Computed values

| Compound | Space group | Theory | Computed band gap [eV] | measured |
|---|---|---|---|---|
| NaPbBiCl₆ | P-6, No. 174 | DD-RSH-CAM with spin-orbit coupling | 3.7 | - |
| LiBaAlAs₂ | I-4m2, No. 119 | hybrid DFT (HSE06) | 1.1 | - |
| RbAuSe₂ | P2/m, No. 10 | r2SCAN+rVV10 | 0.9 | - |
| LaPaN₃ | C2/m, No. 12 | hybrid DFT (HSE06) | 0.7 | - |
| Co₂B (dicobalt boride) | P6₂22, No. 180 | DFT (r2SCAN) | 0.0 | Co2B (I4/mcm): band gap 0 eV (a metal, no gap) |
| InPaF₆ | P4₂/m, No. 84 | hybrid DFT (HSE06) | 2.9 | - |
| KCrCl₂ | I4/mcm, No. 140 | r2SCAN+U | 1.3 | - |
| KSnP | P6₃mc, No. 186 | DFT (PBE) | 0.8 | - |
| CaGd₂H₆ | I4/mmm, No. 139 | DFT (r2SCAN) | 0.0 | - |
| LiFe₂F₇ | C2/c, No. 15 | PBE+U | 3.4 | - |
| CuMn(BO3)2 | P-1 | DFT (r2SCAN) | 0.5 | - |
| Y7Ir5Te8 | Amm2 | hybrid DFT (HSE06) | 0.9 | - |